According to GGA-PBEsol, HfSi2GeO8 (Immm, No. 71) has a CBM effective mass of 0.36 m_0. According to PBEsol+D4, H3SBr (R3m, No. 160) (+3% [1-100] uniaxial strain) has a computed VBM–CBM gap of 4.2 eV. According to vdW-DF2, Ti2GaC (R3m) has a computed VBM–CBM gap of 0.0 eV. At the GGA-PBEsol level, Co2Ni2GaHg3 (Fmmm, No. 69) shows a DOS within ~0.4 eV of EF of 0.847 states/eV per atom, a spin polarization near EF of -19.25 % and a maximum local spin moment of 0.528 μB.